Simulation summary

Mo3ReS6Te2 (P1) by r2SCAN+D3(BJ) -> electronic density of states near the Fermi level (within about 0.4 eV) 0.236 states/eV per atom
Ba2GaTe4 (P21/m) by OFR2 (remark: doubtful: the k-mesh, or the interpolation on it, may be too coarse) -> electronic density of states near the Fermi level (within about 0.4 eV) 0.046 states/eV per atom
Ta2Pd9Te (P4/mmm), V substituting for Ta, 1 in 4 by r2SCAN+D3(BJ) -> electronic density of states near the Fermi level (within about 0.4 eV) 0.415 states/eV per atom, near-E_F spin polarization 21.18 %, total spin magnetic moment of the cell 1.966 μB, maximum site-projected spin moment 1.876 μB
NbW5Ga2 (P-4m2) by DFT (PBEsol) -> electronic density of states near the Fermi level (within about 0.4 eV) 0.330 states/eV per atom, enthalpy of mixing ΔH_mix from the Pm-3n end members W3Ga and Nb3Ga -29.77 meV/atom